| formula | symmetry | system | theory | remark | result |
|---|---|---|---|---|---|
| the gas-phase dissociative electron attachment e⁻ + Y(allyl)3 → Y(allyl)2 + allyl⁻ | - | - | B2GP-PLYP-D3(BJ)//ωB97X-D3(BJ) | not checked against measurements | reaction threshold energy from thermochemistry at 0 K 2.79 eV |
| α-cristobalite SiO2(101) at a hydroxyl coverage of 4.9 nm⁻² (one OH per silanol Si) | - | reaction O-SnI3* + H2O → O-SnI2(OH)* + HI (co-reactant's ligand exchange; following O-H* + SnI4 → O-SnI3* + HI; the grafted Sn is bonded to one O of the surface), 1.63 nm² supercell | r²SCAN+rVV10 | - | slab HOMO energy vs. vacuum before reaction -7.17 eV; pre-reaction slab LUMO (vs. vacuum) -4.08 eV; E_HOMO − E_vac of the slab after the reaction step with any gaseous product removed -7.42 eV; position of the reacted slab's lowest empty electronic state relative to E_vac after release of any product gas -3.82 eV |
| Si | Fd-3m | S substituting for Si at the 30° Shockley partial, Burgers vector 1/6⟨112⟩, line along ⟨110⟩, glide plane (111), core structure: glide set, with its core atoms paired along the line, one defect per 15.4 Å of line | r2SCAN | not checked against measurements | charge transition level ε(+2/+1) in the bulk, relative to the VBM 0.23 eV; charge transition level ε(+1/0) in the bulk, relative to the VBM 0.58 eV |
| initially clean W(110) carrying 14.2 O per square nanometre | - | one impact of a neutral 15 eV Ar atom, 0° incidence, targeted 0.1 Å from the highest atom, which is O, passing 0.11 Å from O 1.2 Å over the top and 1.60 Å from W level with the top, 0 K slab, z positive into the surface from the host's highest atom | r²SCAN molecular dynamics | one trajectory, not a mean | projectile–nearest-atom separation at 91.1 fs 2.43 Å; projectile–nearest-atom separation at 105.8 fs 3.21 Å; projectile–nearest-atom separation at 120.4 fs 3.62 Å |
| the reaction chd* → cyclo[CH2CHCHCHCHCH]* + H* on Ir(111) precovered with 3.1 acac per nm² | - | 1.61 nm² cell, acac: acetylacetonate, chd: 1,3-cyclohexadiene | harmonic transition-state theory on r²SCAN+rVV10//rev-vdW-DF2 | the same calculation in rev-vdW-DF2 missed its lab check on clean surfaces' barriers; the layer has a lower arrangement that the search missed; the layer rearranges into a higher form than its reference, and a lower one may exist; the search may have missed a lower arrangement of the layer; may be too fast, as any rise to the separated fragments isn't counted | 200 °C forward rate constant, log10(k/s⁻¹) 5.0; 300 °C forward rate constant, log10(k/s⁻¹) 5.8; 400 °C forward rate constant, log10(k/s⁻¹) 6.3; log10(s_r) at 300 °C, with s_r the reactive sticking coefficient without blocking by the layer -6.2 |
| Si(001)-2×1 surface terminated by a top layer of Ge, otherwise free of adsorbates | - | reaction SbH* → Sb* + H* (decomposition of an adsorbed fragment; the group's H moves to a surface Ge atom that is two bonds from its site) bridging the two atoms of one dimer (Ge and Ge), 2.36 nm² supercell | rev-vdW-DF2//r²SCAN+rVV10 | not checked against measurements; the path was followed in a higher electronic state | reaction energy 0.22 eV |
| 4H-SiC | - | complex of an interstitial H atom and an As atom occupying a Si lattice site, at the k site of the Si sublattice, magnetization 1 μB (charge state +1) and 0 μB (charge state 0), metastable geometry in charge state 0 | HSE06 | one charge is never the lowest (negative U); such values missed their lab check | PL band width W(0 K) for electron capture by the +1 state 0.44 eV; full width at half maximum of the emission band at 0 K for hole capture at charge 0 0.43 eV |
| wurtzite GaN co-doped with Be (16.7% of cation sites) and Ge (16.7% of cation sites) | - | zero external stress, random alloy modelled by one Ga32Be8Ge8N48 SQS | HSE06 | the same calculation in r2SCAN+rVV10 missed its lab check | optical dielectric constant normal to the c-axis 5.03; electronic contribution-only relative permittivity ε_∞,33, 3 ∥ c 5.19 |
| wurtzite GaN co-doped with Sr (8.33% of cation sites) and Si (8.33% of cation sites) | - | zero external stress, random alloy modelled by one Ga40Sr4Si4N48 SQS | HSE06 on r²SCAN+rVV10 geometries | this method missed its lab check | calculated band gap E_g (counting any defect levels) 2.66 eV |
| substitutional Ti on Sc sites at the Al3Sc(111)/TiN(111) interface (N-terminated TiN) | - | Γ = 1/0.87 atoms/nm², 1:4 interface supercell, twisted by 0°, TiN lattice strained -3.4% and -3.4% | r2SCAN | not checked against measurements; an idealized interface, with no sites tried inside the TiN; the conductor would break within itself first | FS segregation energy on the TiN side of the fracture with respect to substitutional solute in bulk Al3Sc (negative favors segregation) -2.10 eV |
| Cu diffusion along the (10-11)[1-210] symmetric tilt grain boundary in hcp Ru | - | - | RPBE | the same calculation in r2SCAN missed its lab check | energy of Cu in the substitutional position above its ground-state configuration there 0.00 eV; relative energy of the substitutional Cu–vacancy pair on Ru sites, referenced to the most stable Cu state there 1.86 eV |
| Zr at the Rh Σ11 (113) symmetric tilt GB with [1-10] tilt axis (fcc) | - | one solute per 0.84 nm² of boundary area | r2SCAN | this method missed its lab check | lowest segregation energy, referenced to a substitutional site in bulk Rh (negative values favour segregation) -0.28 eV |